## monoclinic NiHfS2 in P2_1/m, monoclinic
r2SCAN results
ρ_calc: 7.41 g/cm^3
E_coh: 5.52 eV/atom

## orthorhombic Pt3Sb2 in Ibam, orthorhombic
r2SCAN+D4 results
ρ_calc: 14.41 g/cm^3
formation energy with respect to competing phases: -19 meV atom⁻¹
electronic density of states at the Fermi level N(EF): 0.24 per eV per atom

## monoclinic Mn2RuBr7 in C2/m, monoclinic
r2SCAN results
ρ_calc: 4.48 g/cm^3
formation energy with respect to competing phases: 24 meV atom⁻¹
E_coh: 3.10 eV/atom

## tetragonal BaTe3 in P-42_1m, tetragonal
r2SCAN results
ρ_calc: 5.97 g/cm^3
formation energy with respect to competing phases: 6 meV atom⁻¹
E_coh: 3.27 eV/atom

## C4Cl6 in R-3
r2SCAN+rVV10 results
ρ_calc: 2.03 g/cm^3
formation energy with respect to competing phases: 310 meV atom⁻¹
E_coh: 3.80 eV/atom

## tetragonal SrMgTiO4 in P4/nmm, tetragonal
r2SCAN results
ρ_calc: 4.44 g/cm^3
formation energy with respect to competing phases: 71 meV atom⁻¹
E_coh: 6.04 eV/atom

## TaFeAs in Pnma
r2SCAN results
ρ_calc: 12.48 g/cm^3
electronic density of states at the Fermi level N(EF): 0.29 per eV per atom

## monoclinic LiCoF4 in P2_1/c, monoclinic
r2SCAN results
ρ_calc: 3.69 g/cm^3
formation energy with respect to competing phases: -21 meV atom⁻¹
E_coh: 4.17 eV/atom